Computed values

Compound, Case, Functional, Solute-to-nearest-Ta distance for the Cl solute [angstrom], Solute-to-nearest-N distance for the Cl solute [angstrom], Cl solute charge from Bader analysis [e], Cl solute Voronoi volume [Å3]
Cl on the N site at the (10-12) twin boundary in WC-type TaN, "energetically preferred site, 0.69 nm² of boundary area per solute atom", r2SCAN meta-GGA, 2.36, 2.82, -0.86, 13.2